Calculated properties

Ga2GeTe3 [R3m] | TASK | calculated excess of the least direct gap over the band gap in TASK 0.45 eV
Ca2SnS4 [I-42d] | TASK | calculated excess of the least direct gap over the band gap in TASK 0.00 eV